We ran r2SCAN shifted to the HSE06 gap on Zn4MnSe5 (R3m) and found that its n(E ⊥ c) at 589 nm is 2.62 and its index of refraction along c at a wavelength of 589 nm is 2.60.

We ran r2SCAN+U shifted to the HSE06 gap on YMnGeO<sub>5</sub> (#2) and found that its RI at 589 nm (vibration direction 36° from a) is 1.93, its index of refraction at 25° to the b-axis for a wavelength of 589 nm is 2.00 and its n(589 nm) at 4° from c is 2.11.

When Cs<sub>2</sub>LiCuH<sub>4</sub> (#70) is calculated with r2SCAN shifted to the HSE06 gap, the a-axis refractive index at 589 nm is 1.99, the index of refraction along b at a wavelength of 589 nm is 1.96 and the index of refraction along c at a wavelength of 589 nm is 1.92.

When C<sub>4</sub>H<sub>12</sub>N<sub>2</sub>O<sub>10</sub>Se<sub>2</sub>V<sub>2</sub> (#14) is calculated with r2SCAN+rVV10 shifted to the HSE06 gap, the index of refraction along b at a wavelength of 589 nm is 1.86, the n(589 nm) at 37° from c is 1.96 and the RI at 589 nm (vibration direction 10° from a) is 2.10.